{"compound": "Cs4CaIn2As4", "space_group": "Pccm, No. 49", "method": "DFT-r2SCAN", "K0 [GPa]": 13}
{"compound": "Zr8Tl5C6", "space_group": "P2/m, No. 10", "method": "DFT-r2SCAN", "formation energy per atom [eV per atom]": -0.67}
{"compound": "BeGaSiN3", "space_group": "Cc, No. 9", "method": "DFT-HSE06", "formation energy per atom [eV per atom]": -1.03}
{"compound": "GeAs2O7", "space_group": "P21/c, No. 14", "method": "r²SCAN+rVV10", "volume [Å3/atom]": 13.1}
{"compound": "Sc2BAs3O12", "space_group": "P63/m, No. 176", "system": "(10-11) face", "method": "DFT-r2SCAN", "surface energy γ [J/m²]": 0.81}
{"compound": "Sr2MgHfO5", "space_group": "Ima2, No. 46", "system": "(011) face", "method": "DFT-r2SCAN", "remark": "may be polar", "surface energy γ [J/m²]": 1.35}
{"compound": "Nb14CoB30", "space_group": "P6/mmm, No. 191", "method": "DFT-r2SCAN", "modulus of elasticity in shear [GPa]": 210, "tensile modulus [GPa]": 507}
{"compound": "KNa2Sb", "space_group": "Fm-3m, No. 225", "system": "hydrogen interstitial", "method": "r²SCAN+rVV10, against HSE06's band edges", "EC − ED [eV]": 0.36, "acceptor energy level EA measured from the top of the valence band [eV]": 1.17, "deepest defect level measured from the nearest band edge [eV]": 0.36, "formation energy of interstitial H⁺ with the Fermi level at the valence band maximum [eV]": 0.84}
{"compound": "W3Ni2CP", "space_group": "Fd-3m", "method": "DFT-r2SCAN", "magnetic moment [μB/atom]": 0.00}
{"compound": "Pb2HfO4", "space_group": "Aea2, No. 41", "method": "DFT-HSE06", "calculated energy band gap [eV]": 3.24}
{"compound": "InGa2Hf3Se9", "space_group": "P-31m, No. 162", "method": "r²SCAN+rVV10", "formation energy per atom [eV per atom]": -1.18}
{"compound": "CsLiAl4Sb2Te4", "space_group": "I-4m2", "method": "G0W0 from r²SCAN", "calculated Eg^G₀W₀ [eV]": 2.29}